According to PBE+D3(BJ), a neutral S vacancy in Janus PtSSe (P3m1) (27-atom cell) (remark: doubtful) has a density of states within about 0.4 eV of the Fermi level of 0.282 states/eV per atom. At the DFT (r2SCAN) level, an Y dopant on a Ba site (YBa) in BaSrF₄ (#166) (1-in-4 replacement) shows a theoretical widest gap near the Fermi level of 6.618 eV and a theoretical gap between filled and empty levels of 0.000 eV.